Simulation summary

Calculations on Sb substituting for S (site 1 of 2) in a sheet of Zr3S5Te (1 in 20) with optB88-vdW (remark: doubtful) yield an electron work function of 5.9 eV.
Calculations on antimony incorporated on the silicon sublattice (4-fold site) in Si5C3 in I-42m (4% Sb substitution) with r²SCAN yield a theoretical largest energy gap near the Fermi level of 0.253 eV and a theoretical occupied-unoccupied gap of 0.000 eV.
With r²SCAN+rVV10, we obtain for Li substituting for Pd in MgPd2Ag in P4/mmm (1 in 16) (remark: doubtful: the average over energy may be far from the value at the Fermi level itself, and can even change the other way) an electronic DOS in a window of about ±0.4 eV centered on the Fermi energy of 0.284 states/eV per atom.
Calculations on a (100) slab of Na2ZnSiSe4 in I-4 (13.3-Å-thick slab) with HSE06 yield a theoretical band-gap energy of 3.2 eV.
With mTASK, we obtain for a 2D sheet of Mo2SSe2Te a theoretical largest energy gap near the Fermi level of 1.548 eV and a theoretical occupied-unoccupied gap of 1.548 eV.
With HISS, we obtain for Al substituting for Ga (site 2 of 3) in Mg2NiGa8 in Cmmm (1 in 24) an electronic DOS in a window of about ±0.4 eV centered on the Fermi energy of 0.287 states/eV per atom.
With PBEsol, we obtain for Sc4AsTeSe3 in Cm an electronic DOS in a window of about ±0.4 eV centered on the Fermi energy of 0.319 states/eV per atom, a modulus of rigidity (Hill average) of 43.09 GPa, a VRH Young's modulus of 105.5 GPa, a highest phonon frequency at q = 0 for the cell used in the calculation of 272.0 cm⁻¹, an enthalpy of mixing ΔH_mix from the I4/m end members Sc4AsSe4 and Sc4AsTe4 of 20.32 meV/atom and a Poisson's ratio (Hill) of 0.224.
With r²SCAN, we obtain for a (010) slab of Hf2Ni2AlSb in I-42d (10.5-Å-thick slab) an average nearest-neighbor distance of 2.500 angstrom, a vertical distance between the film's topmost and bottommost nuclei of 8.881 angstrom and a shortest interatomic distance of 2.446 angstrom.
Calculations on the (11-20) surface of CrTiHfN3 in P3m1 (9.2 Å film) with r²SCAN (remark: not the ground state) yield an electronic DOS in a window of about ±0.2 eV centered on the Fermi energy of 0.304 states/eV per atom, a spin polarisation in the vicinity of the Fermi level of 5.39 % and a largest atomic spin magnetic moment of 2.928 μ_B.
With HSE06, we obtain for a neutral Se vacancy (next to 2 Ge and 1 Pd) in a sheet of PdGeSe4 (36-atom cell) a theoretical occupied-unoccupied gap of 0.639 eV.
Calculations on nickel incorporated on the boron sublattice in cubic BAs (1-in-27 replacement) with CAM-B3LYP (remark: doubtful) yield a theoretical largest energy gap near the Fermi level of 0.716 eV, a total spin moment per cell of 0.500 μ_B and a largest atomic spin magnetic moment of 0.377 μ_B. In experiments on undoped BAs (zincblende, F-43m), the band gap is 1.82 eV.
With r²SCAN, we obtain for a (100) slab of TiNbMoCo in Imm2 (11.1-Å-thick slab) (remark: doubtful: it includes the strain energy of another functional's geometry) a surface energy σ of 2.6 J/m².
Calculations on Sr2Rh4InAs3 in P-4m2 with PBEsol yield an electronic DOS in a window of about ±0.4 eV centered on the Fermi energy of 0.589 states/eV per atom.
With r²SCAN+rVV10, we obtain for NbSn2ReSe8 in Cm an electronic DOS in a window of about ±0.4 eV centered on the Fermi energy of 0.440 states/eV per atom.
Calculations on a (010) slab of Cu2HgGeS3Te in Cm (4.0-Å-thick slab) with r²SCAN+SOC yield an E_vac − E_VBM of 5.8 eV.
With SevenNet-0 (machine-learned potential), we obtain for the (10-10) surface of YSc2S3 in P-3m1 (12.9 Å film) a surface energy σ of 0.9 J/m².